Simulation summary

When Sc3Rh2Al [P4/mmm] is calculated with SG4 (remark: doubtful), the density of electronic states g(E) within roughly 0.2 eV on either side of the Fermi level is 0.461 states/eV per atom.
We ran PBEsol on NpPt [Cmcm] and found that its density of electronic states g(E) within roughly 0.2 eV on either side of the Fermi level is 3.752 states/eV per atom, its average Fermi velocity is 1.030 10⁵ m/s, its spin polarisation near the Fermi level is 84.16 % and its maximum atom-resolved spin moment is 3.354 μB.
We ran TM on Ru3CoNi2 [Cm] and found that its density of electronic states g(E) within roughly 0.2 eV on either side of the Fermi level is 1.051 states/eV per atom.
We ran r²SCAN on the (100) surface plane of ZrTi4Ir [C2/m] (12.1-Å-thick slab) and found that its density of electronic states g(E) within roughly 0.2 eV on either side of the Fermi level is 1.078 states/eV per atom.
When the (11-20) surface of Sc4IrCu2In [R-3m] (9.3 Å film) is calculated with HSE06, the density of electronic states g(E) within roughly 0.2 eV on either side of the Fermi level is 0.617 states/eV per atom.
We ran HSE06 on the (11-20) surface of PtAu3 [R-3m] (5.7 Å film) and found that its density of electronic states g(E) within roughly 0.2 eV on either side of the Fermi level is 0.331 states/eV per atom.
When the (10-10) surface plane of PdAuSb2 [P-3m1] (3.7-Å-thick slab) is calculated with HSE06, the density of electronic states g(E) within roughly 0.2 eV on either side of the Fermi level is 0.173 states/eV per atom.
We ran LDA on V2CrMn [Fm-3m] and found that its density of electronic states g(E) within roughly 0.2 eV on either side of the Fermi level is 0.655 states/eV per atom and its average Fermi velocity is 4.387 10⁵ m/s.
We ran PBEsol on the (100) surface plane of lanthanum platinum borocarbide [I4/mmm] (9.6-Å-thick slab) and found that its density of electronic states g(E) within roughly 0.2 eV on either side of the Fermi level is 0.402 states/eV per atom.
We ran r²SCAN on the (100) surface of NbCo5 [Cmmm] (5.3 Å film) and found that its density of electronic states g(E) within roughly 0.2 eV on either side of the Fermi level is 0.824 states/eV per atom, its spin polarisation near the Fermi level is -32.08 % and its maximum atom-resolved spin moment is 1.988 μB.
We ran r2SCAN+SOC on the (010) surface plane of NbPtGe [Pnma] (7.9-Å-thick slab) and found that its density of electronic states g(E) within roughly 0.2 eV on either side of the Fermi level is 0.763 states/eV per atom.
We ran r²SCAN on the (100) surface plane of ruthenium oxide [P42/mnm] (4.5-Å-thick slab) and found that its density of electronic states g(E) within roughly 0.2 eV on either side of the Fermi level is 0.844 states/eV per atom.
When the (110) surface plane of ScZrRuAg [P4mm] (4.5-Å-thick slab) is calculated with r2SCAN+D3(BJ), the density of electronic states g(E) within roughly 0.2 eV on either side of the Fermi level is 0.665 states/eV per atom.
We ran vdW-DF3-opt1 on the (110) surface plane of MoIr3Al2 [P4/mmm] (4.1-Å-thick slab) (remark: doubtful) and found that its density of electronic states g(E) within roughly 0.2 eV on either side of the Fermi level is 1.001 states/eV per atom.
We ran r2SCAN+SOC on YTaGe [P4/nmm] and found that its density of electronic states g(E) within roughly 0.2 eV on either side of the Fermi level is 0.925 states/eV per atom.
When the (001) surface plane of NiCu2Sn4 [C2/m] (10.3-Å-thick slab) is calculated with HSEsol, the density of electronic states g(E) within roughly 0.2 eV on either side of the Fermi level is 0.301 states/eV per atom.
We ran PBEsol on Zr4VCN4 [I4mm] and found that its density of electronic states g(E) within roughly 0.2 eV on either side of the Fermi level is 0.524 states/eV per atom, its spin polarisation near the Fermi level is 13.65 %, its shear modulus (VRH average) is 158.8 GPa, its Hill Young's modulus EH is 393.8 GPa, its elastic modulus C11 is 448.6 GPa and its elastic modulus C12 is 196.4 GPa.
When the (110) surface plane of Ta8Co [I4/mmm] (20.3-Å-thick slab) is calculated with r2SCAN+rVV10, the density of electronic states g(E) within roughly 0.2 eV on either side of the Fermi level is 0.909 states/eV per atom.
We ran LDA on the (101) surface plane of LaAu2Ag2 [I4/mmm] (11.5-Å-thick slab) and found that its density of electronic states g(E) within roughly 0.2 eV on either side of the Fermi level is 0.467 states/eV per atom.
When the (100) surface plane of U2Co2Sn [P4/mbm] (10.8-Å-thick slab) is calculated with PBEsol, the density of electronic states g(E) within roughly 0.2 eV on either side of the Fermi level is 1.960 states/eV per atom, the spin polarisation near the Fermi level is 36.79 % and the maximum atom-resolved spin moment is 1.772 μB.
When the (001) surface of LaAu [Pnma] (5.9 Å film) is calculated with HSE06, the density of electronic states g(E) within roughly 0.2 eV on either side of the Fermi level is 1.093 states/eV per atom.
We ran HSE06 on a (100) thin film of LaPdAuGe2 (roughly 9 angstroms thick, using the ordered phase's crystallographic axes, outermost gold atoms replaced by cadmium) (remark: doubtful) and found that its density of electronic states g(E) within roughly 0.2 eV on either side of the Fermi level is 0.394 states/eV per atom.
When the (100) surface plane of Ru5Pt4 [I4/mmm] (8.1-Å-thick slab) is calculated with optB88-vdW, the density of electronic states g(E) within roughly 0.2 eV on either side of the Fermi level is 1.221 states/eV per atom.
We ran HSE06 on a (100) thin film of ZrPd2Cu (thickness ≈ 8 Å, indexed as {110} in the underlying tetragonal cell, Ni substituted for the outermost Cu) (remark: doubtful) and found that its density of electronic states g(E) within roughly 0.2 eV on either side of the Fermi level is 0.591 states/eV per atom.